compound & system & functional & manganese 3d content of the orbital containing the added electron in the relaxed negative ion [%] & carbon 2p content of the orbital containing the added electron in the relaxed negative ion [%] & oxygen 2p content of the orbital containing the added electron in the relaxed negative ion [%] & carbon 2s content of the orbital containing the added electron in the relaxed negative ion [%] & portion of the geometry-optimised anion's extra-electron orbital falling outside the shells occupied in the free atoms [%] & √⟨r²⟩ of the excess-electron orbital at the anion's equilibrium structure [Å] \\
\hline
gaseous Mn2(CO)10 & name: dimanganese decacarbonyl & ωB97M-V//ωB97X-D3(BJ) & 45 & 27 & 13 & 9 & 6 & 2.3 \\